{"formula": "reduced-density amorphous InGaZnO4 (ρ = 4.75 g cm⁻³)", "case": "Zn atom (bonded to 5 O; 2.13 Å from the defect) at an O vacancy (charge +2; the missing O was bonded to 1 In, 1 Ga and 2 Zn; nearest metals Zn at 2.0 Å, Ga at 2.1 Å, Zn at 2.1 Å, In at 2.9 Å and Zn at 3.1 Å)", "xc": "HSE06 on r²SCAN geometries", "remark": "such values missed their lab check; a learned potential made the glass", "⁶⁷Zn NQCC (C_Q) [MHz]": -26.1}